Simulation summary

ωB97M-V//ωB97X-D3(BJ) predicts that gaseous V(SiMe3)Cl3⁺ (rearranged, cation of: trichloro(trimethylsilyl)vanadium) has a ground-state spin multiplicity of 3.

ωB97M-V//ωB97X-D3(BJ) gives gaseous VCpF (name: (cyclopentadienyl)fluorovanadium) a ground-state spin multiplicity of 4.

ωB97M-V//ωB97X-D3(BJ) predicts that gaseous Co(NH2)Cp has a ground-state spin multiplicity of 4.